DFT results

According to DFT-PBEsol, Ta3WO8 (space group #12) has a density of 10.27 g cm⁻³, a mean nearest-neighbour (NN) spacing of 2.001 angstrom, a lattice parameter a of 9.923 angstrom, a b lattice parameter of 5.626 angstrom, a cell parameter along the c axis of 4.952 angstrom and a cell angle beta (conventional cell) of 90.17 °.
According to DFT-PBE, PdCo3Ni3AgIn4 (space group #6) has a density of 8.324 g cm⁻³, a mean nearest-neighbour (NN) spacing of 2.559 angstrom, a lattice parameter a of 5.193 angstrom, a b lattice parameter of 4.482 angstrom, a cell parameter along the c axis of 8.799 angstrom and a cell angle beta (conventional cell) of 91.25 °.
At the DFT-PBE level, InGa2AlP4 (space group Aem2) shows a density of 3.804 g cm⁻³, a mean nearest-neighbour (NN) spacing of 2.407 angstrom, a lattice parameter a of 7.948 angstrom, a b lattice parameter of 7.949 angstrom, a cell parameter along the c axis of 11.20 angstrom and a mean bond length at the Ga site for 4-fold coordination of 2.392 angstrom.
At the DFT-PBE level, YInSi2O7 (space group #5) shows a density of 4.373 g cm⁻³, a mean nearest-neighbour (NN) spacing of 1.747 angstrom, a lattice parameter a of 6.820 angstrom, a b lattice parameter of 8.885 angstrom, a cell parameter along the c axis of 4.763 angstrom and a cell angle beta (conventional cell) of 101.8 °.
According to DFT (r2SCAN), InGaAlAsSb2 (space group #21) has a density of 6.282 g cm⁻³, a mean nearest-neighbour (NN) spacing of 2.743 angstrom, a lattice parameter a of 7.686 angstrom, a b lattice parameter of 23.23 angstrom, a cell parameter along the c axis of 3.139 angstrom and a mean bond length at the In site for 6-fold coordination of 2.989 angstrom.
At the DFT-PBEsol level, Cr4FeRu3N2 (space group #139) shows a density of 9.139 g cm⁻³, a mean nearest-neighbour (NN) spacing of 2.033 angstrom, a lattice parameter a of 5.349 angstrom, a cell parameter along the c axis of 7.559 angstrom, a mean bond length at the Fe site for 2-fold coordination of 1.817 angstrom and a mean bond length at the Ru site for 2-fold coordination of 2.436 angstrom.
According to DFT-PBE, AlIn2Ga2P5 (space group #119) has a density of 3.978 g cm⁻³, a mean nearest-neighbour (NN) spacing of 2.447 angstrom, a lattice parameter a of 4.014 angstrom, a cell parameter along the c axis of 28.55 angstrom, a mean bond length at the In site for 4-fold coordination of 2.546 angstrom and a mean bond length at the Al site for 4-fold coordination of 2.405 angstrom.
At the rev-vdW-DF2 level, Mo4S3TeSe4 (space group #6) shows a density of 6.342 g cm⁻³, a mean nearest-neighbour (NN) spacing of 2.480 angstrom, a lattice parameter a of 5.671 angstrom, a b lattice parameter of 3.279 angstrom, a cell parameter along the c axis of 13.00 angstrom and a cell angle beta (conventional cell) of 90.16 °.
At the DFT-PBEsol level, SnSiO4 (space group #150) shows a density of 2.965 g cm⁻³, a mean nearest-neighbour (NN) spacing of 1.751 angstrom, a lattice parameter a of 5.336 angstrom, a cell parameter along the c axis of 9.576 angstrom and a mean bond length at the Sn site for 4-fold coordination of 1.933 angstrom.
According to DFT (r2SCAN), TiSiO4 (space group #216) (remark: doubtful: the cell's symmetry or starting geometry may have kept it from a lower structure) has a density of 1.893 g cm⁻³ and a lattice parameter a of 7.890 angstrom.
According to DFT-PBE, YSc4AlN6 (space group #8) has a density of 4.516 g cm⁻³, a mean nearest-neighbour (NN) spacing of 2.187 angstrom, a lattice parameter a of 16.54 angstrom, a b lattice parameter of 3.187 angstrom, a cell parameter along the c axis of 5.601 angstrom and a cell angle beta (conventional cell) of 109.0 °.
At the DFT-PBEsol level, Co4HfZrSi3Ge (space group Amm2) shows a density of 8.210 g cm⁻³, a mean nearest-neighbour (NN) spacing of 2.350 angstrom, a lattice parameter a of 5.264 angstrom, a b lattice parameter of 5.263 angstrom, a cell parameter along the c axis of 9.671 angstrom and a mean bond length at the Si site for 5-fold coordination of 2.247 angstrom.